Simulation summary

When the (332) surface of Hf4AlSi [I422] is calculated with r2SCAN+rVV10, the surface energy σ is 2.43 J m⁻².

We ran r²SCAN on the (110) face of O5PaV [Pbcm] and found that its surface energy σ is 0.97 J m⁻².

When the (0001) face of Pd3Rh2 [R-3m] is calculated with r²SCAN, the surface energy σ is 1.46 J m⁻².

We ran r²SCAN on the (113) face of AlCuTa [Amm2] and found that its surface energy σ is 2.51 J m⁻².

We ran r²SCAN on the (210) face of Ag2LaMg4 [P42/mnm] and found that its surface energy σ is 0.93 J m⁻².

We ran r²SCAN on the (112) face of CdMgS2 [P-4m2] and found that its surface energy σ is 0.57 J m⁻².

When the (20-21) face of η-Ni3Ti (non-spin-polarized) is calculated with r²SCAN, the surface energy σ is 2.71 J m⁻².

We ran r²SCAN on the (310) face of IrZr4 [I4/m] and found that its surface energy σ is 1.66 J m⁻².

We ran r2SCAN+rVV10 on the (010) face of Bi2Pd2Sr [P21/m] and found that its surface energy σ is 0.80 J m⁻².

We ran r²SCAN on the (001) face of Hf3O12Ra4Ti [P4/mmm] and found that its surface energy σ is 1.05 J m⁻².

We ran r²SCAN on the (001) surface of Sr2YTaO6 [P21/c] and found that its surface energy σ is 1.21 J m⁻².

We ran r²SCAN on the (100) face of O7Si2SrZr [P21/c] and found that its surface energy σ is 0.96 J m⁻².